Calculations on one Pd atom on a substrate-free 1T-PtSe2 single layer with an isolated Se vacancy in the upper atomic plane of Se with RPBE on r²SCAN+rVV10 geometries (remark: the same calculation in r2SCAN+rVV10 missed its lab check) yield an adsorption energy at the most stable site, relative to the isolated atom (positive = bound) of 3.34 eV, a penetration transition-state energy vs. free atom of -0.20 eV, a lowest-energy-site energy with respect to an adatom on the pristine monolayer of -1.62 eV and an energy change from an adatom on the pristine sheet to the transition state for crossing the sheet of 1.52 eV.
Calculations on the gas-phase reaction SbH2(iBu) → SbH + isobutane with CCSD(T)//PBE0-D3(BJ) (remark: not checked against measurements) yield a molar enthalpy of reaction, Δ_rH_m, at 298 K of 62.8 kJ/mol.
Calculations on an ordered monolayer of the alkene C14H28 (Si-H* + R-CH=CH2 → Si-CH2CH2R*, R = dodecyl) on Si(111) with a full monolayer of atomic H in atop positions (packing density 3.13 molecules/nm², 2 per supercell) with BEEF-vdW on rev-vdW-DF2 geometries (remark: this kind of calculation missed its lab check; such changes were mostly too negative) yield a ΔΦ (vacuum level shift, no band bending) of -0.67 eV.
With PBE0-D3(BJ)/SMD//B3LYP-D4, we obtain for the aqueous-phase hydrolysis of the In-As linkage by water in the In(OH)2(H2O)-AsH2 cluster representing InAs (pure-water hydrolysis, 3 explicit water molecules added) (remark: this method missed its lab check; includes the metal's uptake of water; the metal may hold too few waters) a free energy of the pre-reaction complex with respect to the isolated reactants at 25 °C of -8.4 kJ/mol, a TS1 Gibbs energy minus the sum of the isolated reactant Gibbs energies (H transfer, T = 25 °C) of 79.6 kJ/mol, a free energy of the intermediate with respect to the isolated reactants at 25 °C (bond unbroken, no new group on the metal center except water) of 44.7 kJ/mol, a ΔG_TS2 relative to the free reactants (In-As breaking, T = 25 °C) of 57.8 kJ/mol and a ΔG of the product complex vs. separated reactants (25 °C) of 48.8 kJ/mol.
As measured, Ni (Fm-3m) has an ordered moment of 0.6 μB (fcc, for Ni, 0 K, neutron diffraction). Calculations on fcc nickel with optB88-vdW//rev-vdW-DF2 (remark: only collinear orders in a small cell were searched) yield a net magnetic moment per f.u. of 0.61 Bohr magnetons and a maximum local magnetic moment of 0.61 Bohr magnetons.
Calculations on the gas-phase dissociation AlMe2(NSi2H6)⁺ → AlMe2⁺ + NSi2H6 with ωB97M-V//ωB97X-D3(BJ) (remark: not checked against measurements) yield a dissociation energy at 0 K of 2.21 eV.
Calculations on MoO2F2* → MoO2F* + F* on Mo(110) with harmonic transition-state theory on RPBE//rev-vdW-DF2 (remark: the saddle has no imaginary mode on a rigid slab; it probably has a faster way to split) yield a log10(k_1/s⁻¹), forward step, T = 200 °C of 8.0, a log10(k_1/s⁻¹), forward step, T = 300 °C of 8.9, a log10(k_1/s⁻¹), forward step, T = 400 °C of 9.5, a log10 of the reverse rate coefficient in s⁻¹ per surface site at 300 °C, for unit coverages of the reacting species of 6.7 and a log10 of the reactive sticking coefficient at 300 °C of 0.0.
With ωB97M-V//ωB97X-D3(BJ), we obtain for Cl⁻ formation from gaseous ReCl5 by electron-induced ion-pair dissociation, leaving ReCl4⁺ (remark: not checked against measurements) a thermochemical threshold at 0 K of 7.33 eV.
With binary-encounter-Bethe (BEB) theory on Hartree-Fock orbitals with an ωB97M-V threshold, we obtain for gaseous Rh(acac)(C4H6) (name: (acetylacetonato)(butadiene)rhodium) (remark: not checked against measurements; Hartree-Fock's electronic state may differ from DFT's) a total electron impact ionisation cross-section at 50 eV of 26.7 Å², a total electron impact ionisation cross-section at 70 eV of 28.8 Å², a total electron impact ionisation cross-section at 100 eV of 28.5 Å², a total electron impact ionisation cross-section at 200 eV of 23.3 Å², a total electron impact ionisation cross-section at 500 eV of 14.0 Å² and a total electron impact ionisation cross-section at 1000 eV of 8.55 Å².
Calculations on the reaction O-MoF5* + H2O → O-MoF4(OH)* + HF (co-reactant's ligand exchange; following O-H* + MoF6 → O-MoF5* + HF; the grafted Mo is bonded to one O of the surface) on hydroxylated α-Al2O3(0001), with 15.3 bridging OH per nm² (1.37 nm² cell) with ωB97M-V//r²SCAN+rVV10 (remark: r2SCAN+rVV10 missed its lab check on barriers; the saddle may be that of another motion) yield an E_a from the adsorbed state of 0.77 eV, a saddle-point energy relative to the separated reactants of 0.11 eV and an energy barrier of the reverse surface reaction, from adsorbed products of 0.61 eV.
With ωB97M-V//ωB97X-D3(BJ), we obtain for the fragmentation of gaseous SOF3⁺ to SF3⁺ and a neutral O atom (remark: not checked against measurements) a dissociation energy at 0 K of 3.55 eV.
Calculations on substitutional W on the Si site 3.1 Å below the Ni-terminated δ-Ni2Si(100) surface (cell edges b₀ < a₀ < c₀) with BEEF-vdW on rescaled rev-vdW-DF2 geometries (remark: the same calculation in rev-vdW-DF2 missed its lab check on pure metals; reference state: metastable, as a structure with a displaced host atom lies lower) yield a ΔE_seg (this site minus the equivalent site at 3.5 Å depth) of 0.03 eV.